Computed values

[HSE06] α-quartz SiO2 (P3221), Zn on Si's site, charge -1, spin 1/2, about C2 symmetry, nucleus: O with 2 Si at 1.61 to 1.63 Å, 2.56 Å from the atom with the most spin, mean of 2 alike: isotropic ¹⁷O hyperfine constant A_iso = 0.22 MHz, anisotropic ¹⁷O hyperfine coupling constant b (A∥ = a + 2b) = -1.41 MHz, electric quadrupole interaction constant eQV_zz/h of O-17 = -5.01 MHz, ηQ = 0.37, Voronoi spin population of the atom = 0.007 electrons, l = 1 component of the spin population in the atom's PAW sphere = 0.006 electrons
[LAK + Landauer transport] W-doped (11-21)[1-100] symmetric tilt grain boundary in hcp Ru, substitutional at Ru site, 4.77 solute atoms/nm² (remark: the same calculation in r2SCAN missed its lab check on pure metals' clean boundaries; may not be converged): impurity-induced excess boundary resistance (resistance × area) = 0.131 fΩ m², RA product = 0.529 fΩ m², mean reflection coefficient for electrons = 45.4 %, area-normalized Landauer conductance = 0.8586 ×10¹⁵ S/m²